DFT results

* Co4Ni4AsP3 (No. 107): WC (remark: doubtful: it includes the strain energy of another functional's geometry) mixing energy relative to CoNiP and CoNiAs in the P4/nmm structure 8.452 meV/atom
* WTi2MoC4 (No. 160): r2SCAN crystallographic density D_x 8.600 g/cm³, avg. NN distance r_NN 2.162 Å, lattice constant a 3.056 Å, unit-cell edge length c 30.33 Å, mean bond length between the Mo site and its 6 nearest neighbours 2.186 Å
* CuPt (No. 51): WC N(E) within ~0.4 eV of E_F 1.023 states/eV per atom
* AgBSe2 (I-42d): PBEsol E_f -0.06 eV per atom